Computed values

compound; space group; system; theory; result
1T-Li₂MnO₂; -; (0001) surface plane, 10.5 Å film; DFT-PBEsol; surface energy σ 0.47 J/m²
WMoGeSi₃; P4mm; neutral Si vacancy defect (next to 1 Ge, 1 Mo, 4 Si and 4 W), 24-atom cell; DFT-r2SCAN; density of electronic states g(E) within roughly 0.4 eV on either side of the Fermi level 0.312 states/eV per atom